First-principles data

compound  space group  case  method  remark  electron affinity [eV]
C2H7GdO8S  P-1, No. 2  (01-1) face, terminated by H (out of HO), with H (out of GdC2H2O2), O, O, H, H, H, GdC2HO2 (out of GdC2H2O2), O (out of HO) and O beneath, from the bulk band edges  r²SCAN+rVV10  -  1.77
zinc-blende GeSi  -  (111) face, Si-terminated, with Ge beneath, from the bulk band edges  DFT (r2SCAN)  -  4.27
C12H12HoNaO12  C222_1, No. 20  (021) face, terminated by HO (out of CHO2), with O, half a plane of O, CO (out of CHO2) and C2H2 beneath, from the bulk band edges  r²SCAN+rVV10  4f levels left out  4.06
alpha-SnF2  C2/c, No. 15  (110) face, Sn-terminated, with F and SnF3 beneath, from the bulk band edges  DFT (r2SCAN)  -  2.24
Cu2Mg7O9  P-1, No. 2  (12-2) face, Cu2Mg7O9-terminated, with Cu2Mg7O9 beneath, from the bulk band edges  DFT (r2SCAN)  -  2.93
B20 RuSi  -  (111) face, Si-terminated, with 3 Ru beneath, from the bulk band edges  hybrid DFT (HSE06)  -  4.43
CdZnO2  Pna2_1, No. 33  (010) face, O-terminated, with CdZn beneath, from the bulk band edges  hybrid DFT (HSE06)  -  5.10
Y2SnSe4  C2/m  (20-1) surface, ending in Se over Y, from the bulk band edges  hybrid DFT (HSE06)  -  3.60
Ba3MgTa2O9  P-3m1, No. 164  (0001) face, terminated by half a plane of Mg, with Ba beneath, from the bulk band edges  hybrid DFT (HSE06)  -  -0.11
Cr4GeS8  F-43m, No. 216  (111) face, Ge-terminated, with 4 S beneath, from the bulk band edges  hybrid DFT (HSE06)  -  6.16
Sr3Cu2Sc2O5S2  I4/mmm  (103) surface, ending in Sr over CuO (out of CuScO2) and S, from the bulk band edges  DFT (r2SCAN)  -  0.63
Sr2ZrO4  Pbam, No. 55  (111) face, terminated by 2 O, with SrO beneath, from the bulk band edges  DFT (r2SCAN)  -  0.50
Co3Cr4(PO4)6  P-1  (010) surface, ending in O (out of CrO3) over CrO2 (out of CrO3) and P, from the bulk band edges  r²SCAN+U  -  4.15
AgSn2TeS3  R-3m, No. 166  (0001) face, terminated by half a plane of Sn, with Te beneath, from the bulk band edges  hybrid DFT (HSE06)  -  4.59
Ca5Te3O14  Cmce  (110) surface, ending in O over O and 2 O, from the bulk band edges  DFT (r2SCAN)  -  5.43
TlFe2Se2  Cmcm, No. 63  (010) face, Tl-terminated, with Se beneath, from the bulk band edges  DFT (r2SCAN)  -  2.64